First-principles data

V_O near the amorphous-Al2O3/ZnO(11-20) interface (layer: amorphous Al2O3, distance from interface 1: 1.7 Å, bonded atoms: 3 Al) was studied in TASK (remark: one site in one model; a metastable level in HSE06; the same calculation in HSE06 missed its lab check), where its transition level above valence band of ZnO (+1/0) equals 1.87 eV.